{"formula": "BaPd2PtAs2", "sg": "I4/mmm", "xc": "r2SCAN meta-GGA", "per-atom electron population of the occupied As(4s) states": 1.6, "normalized first moment of the occupied As 4s projected density of states about EF [eV]": -11.94, "per-atom electron population of the occupied As(4p) states": 3.7, "normalized first moment of the occupied As 4p projected density of states about EF [eV]": -4.07}
{"formula": "scandium selenide (Sc₂Se)", "sg": "Cmcm, No. 63", "xc": "r2SCAN meta-GGA", "bulk modulus [GPa]": 73}